r2SCAN+rVV10 gives AcCl₃ (space group No. 176) a theoretical density of 4.84 g/cc, a signed distance to the hull of all other phases (positive above) of -1471 meV/atom and a cohesive energy per atom of 4.91 eV/atom. When it is measured, the density is 4.81 g/cm³ (hexagonal, 293 K).
r2SCAN+rVV10 predicts that BaAs₂ (space group No. 14) has a theoretical density of 5.32 g/cc, a signed distance to the hull of all other phases (positive above) of 1 meV/atom and a cohesive energy per atom of 3.77 eV/atom.
r2SCAN gives TiTaH3 (space group Pmm2) a theoretical density of 9.13 g/cc, a signed distance to the hull of all other phases (positive above) of 76 meV/atom, a cohesive energy per atom of 4.26 eV/atom and an electronic DOS g(E_F) of 0.16 per eV per atom.
r2SCAN gives Ca2Ti3O8 (space group C2/m) a theoretical density of 3.65 g/cc, a signed distance to the hull of all other phases (positive above) of 9 meV/atom and a cohesive energy per atom of 6.56 eV/atom.